ullmannite-type PdSbS (P213) by r2SCAN+rVV10 => surface energy γ of the lowest-energy face in its most stable termination 0.70 J m⁻², electron work function for the energetically most favorable surface orientation and termination 4.97 eV
Ta3NbW (C2/m, No. 12) by DFT-r2SCAN => surface energy γ of the lowest-energy face in its most stable termination 2.43 J m⁻², electron work function for the energetically most favorable surface orientation and termination 4.76 eV
Sc3B4 (Immm, No. 71) by r2SCAN+rVV10 => surface energy γ of the lowest-energy face in its most stable termination 1.12 J m⁻², electron work function for the energetically most favorable surface orientation and termination 2.87 eV
Ti4WC5 (C2/m) by DFT-r2SCAN => surface energy γ of the lowest-energy face in its most stable termination 1.59 J m⁻², electron work function for the energetically most favorable surface orientation and termination 3.90 eV
Zr2AlSi2 (Immm) by DFT-r2SCAN => surface energy γ of the lowest-energy face in its most stable termination 1.47 J m⁻², electron work function for the energetically most favorable surface orientation and termination 4.37 eV
Hf8C5 (R-3m, No. 166) by DFT-r2SCAN => surface energy γ of the lowest-energy face in its most stable termination 1.97 J m⁻², electron work function for the energetically most favorable surface orientation and termination 3.65 eV
VRh (Cmmm, No. 65) by DFT-r2SCAN => surface energy γ of the lowest-energy face in its most stable termination 2.38 J m⁻², electron work function for the energetically most favorable surface orientation and termination 4.94 eV
Y3In (P63/mmc, No. 194) by DFT-r2SCAN => surface energy γ of the lowest-energy face in its most stable termination 1.02 J m⁻²
Sc6Mg2O (Fm-3m) by DFT-r2SCAN => surface energy γ of the lowest-energy face in its most stable termination 1.05 J m⁻², electron work function for the energetically most favorable surface orientation and termination 3.77 eV
Sc3P2Te (P63/mmc) by DFT-r2SCAN => surface energy γ of the lowest-energy face in its most stable termination 0.90 J m⁻², electron work function for the energetically most favorable surface orientation and termination 3.78 eV
C15b CaMgNi4 by DFT-r2SCAN => surface energy γ of the lowest-energy face in its most stable termination 0.67 J m⁻², electron work function for the energetically most favorable surface orientation and termination 2.94 eV
Th5SbTe4 (P4/mmm, No. 123) by r2SCAN+rVV10 => surface energy γ of the lowest-energy face in its most stable termination 0.85 J m⁻², electron work function for the energetically most favorable surface orientation and termination 3.63 eV